DFT results

polar Pca2_1 Hf0.5Zr0.5O2(001) slab between the O faces of two IrO2(100) electrodes shorted together, 8 cation planes thick, ordered alloy, rutile IrO2 strained to fit the film, abrupt single-domain model, polarization counted from cubic fluorite, with 1 O removed for each outermost cation at its top interface, polarized away from the top interface, at the interface that the polarization points toward; r²SCAN+rVV10 (remark: not checked against measurements; an electrode reconstructed; the film reconstructed here); density of atomic contacts across the interface between film-side O and electrode-side Ir: 7.6 per nm²; shortest O(film)–Ir(electrode) distance: 1.91 angstrom; average O–Ir contact length (O in the film, Ir in the electrode): 2.03 angstrom; density of atomic contacts across the interface between film-side Hf and electrode-side O: 5.0 per nm²; shortest Hf(film)–O(electrode) distance: 2.02 angstrom; average Hf–O contact length (Hf in the film, O in the electrode): 2.11 angstrom